Computed values

(110)-oriented triclinic potassium manganese mercury chloride K$_2$MnHgCl$_6$ surface in P$\bar{1}$, t$_{film}$ = 7.2 Å by r2SCAN+rVV10 (remark: not the ground state) → ionisation energy 6.45 eV
WMo4S4Se6, Sb substituting for Se (site 1 of 6) in a sheet, 1 in 12 by DFT-r2SCAN (remark: doubtful) → ionisation energy 5.80 eV
Cs2HgF4 in I4/mmm, (001) surface, 7.1 Å film by N12-SX → ionisation energy 5.67 eV
cadmium tin antimonide CdSnSb$_2$, (110) surface slab, about 14 Å thick, with phosphorus in place of the outermost antimony by HSEsol → ionisation energy 5.00 eV
(101)-oriented tetragonal lanthanum silver fluoride LaAgF$_4$ surface in P4/mmm, t$_{film}$ = 13.2 Å by SG4 → ionisation energy 6.10 eV
FeSeS in P21/c, (010) surface, 8.3 Å film by DFT-HSE06 (remark: doubtful: the k-points may have missed a band edge, or a crossing of bands) → ionisation energy 5.58 eV
RhNbO4 in P2/c, (010) surface, 5.7 Å film by BEEF-vdW → ionisation energy 7.01 eV
(110)-oriented cubic cesium barium iridium hydride CsBaIrH$_6$ surface in F$\bar{4}$3m, t$_{film}$ = 5.8 Å by DFT-r2SCAN → ionisation energy 4.05 eV
Ga3As2Sb in Cmc21, (110) surface, 4.0 Å film by DFT (LDA) → ionisation energy 5.46 eV
(11$\bar{2}$0)-oriented trigonal Zn$_3$CdSe$_3$Te surface in P3m1, t$_{film}$ = 4.1 Å by HISS → ionisation energy 6.79 eV
mercury thallium chloride HgTlCl, (100) surface slab, ≈9-Å-thick layer, indices in the ordered crystal's lattice basis by DFT-PBEsol → ionisation energy 5.14 eV
monoclinic ScSb$_5$Se$_6$Te$_3$ in Cm, atomically thin sheet, 1-layer-thick film by r2SCAN+D3(BJ) (remark: doubtful) → ionisation energy 4.87 eV
(010)-oriented orthorhombic indium cadmium bromide InCdBr$_3$ surface in Pnma, t$_{film}$ = 8.1 Å by WC → ionisation energy 6.05 eV
InSbSe, Sb-site Pb ($\mathrm{Pb_{Sb}}$) (site 2 of 2) in a sheet, 1 of 12 replaced by DFT-PBEsol (remark: doubtful) → ionisation energy 4.88 eV
(001)-oriented tetragonal lanthanum tantalum oxide LaTaO$_4$ surface in I4$_1$/a, t$_{film}$ = 8.6 Å by vdW-DF2 → ionisation energy 7.09 eV
GeSi2 in I41/amd, (100) surface, 7.8 Å film, hydrogen-capped by DFT-r2SCAN → ionisation energy 4.76 eV
KAg2VO4 in I-42m, (100) surface, 5.8 Å film by DFT-r2SCAN → ionisation energy 5.43 eV
Ge4S2SeTe in R3m, (11-20) surface, 9.8 Å film by DFT-r2SCAN → ionisation energy 5.10 eV
(010)-oriented orthorhombic HgAgSI surface in P2$_1$2$_1$2$_1$, t$_{film}$ = 3.8 Å by DFT (LDA) → ionisation energy 6.00 eV
(001)-oriented orthorhombic yttrium tungsten nitride YWN$_3$ surface in Cmcm, t$_{film}$ = 6.0 Å by DFT-PBEsol → ionisation energy 6.37 eV
(101)-oriented tetragonal magnesium gallium telluride MgGa$_2$Te$_4$ surface in I$\bar{4}$2m, t$_{film}$ = 21.4 Å by HISS → ionisation energy 6.12 eV
magnesium arsenide MgAs$_2$, (001) surface slab, about 8 Å thick, with phosphorus in place of the outermost arsenic by DFT-HSE06 → ionisation energy 4.92 eV
(11$\bar{2}$0)-oriented rhombohedral SnGe$_4$S$_2$Se$_3$ surface in R3m, t$_{film}$ = 5.9 Å by DFT-r2SCAN (remark: doubtful: the cells may differ in a second way, such as a distortion that only some of them made, so their differences needn't come from the stated change) → ionisation energy 4.74 eV
(11$\bar{2}$0)-oriented rhombohedral cadmium mercury oxide Cd$_2$HgO$_3$ surface in R$\bar{3}$m, t$_{film}$ = 5.1 Å by HISS+SOC → ionisation energy 6.33 eV